Calculated properties

| Formula | Case | Method | Remark | Valence-band maximum relative to that of the wurtzite phase, aligned at the anions [eV] | Conduction band minimum relative to that of the wurtzite phase, anion-aligned [eV] |
|---|---|---|---|---|---|
| zincblende Ga0.75Sc0.25N with 4.17% La cation substitution | zero pressure, one Ga34Sc12La2N48 SQS | HSE06 on r2SCAN+rVV10 geometries | not checked against measurements | -0.01 | -0.22 |
| rock salt AlN with Lu on 50% of the cation sites | stress-free, one quasi-random Al24Lu24N48 cell | HSE06 on r2SCAN+rVV10 geometries | not checked against measurements | 1.00 | -0.76 |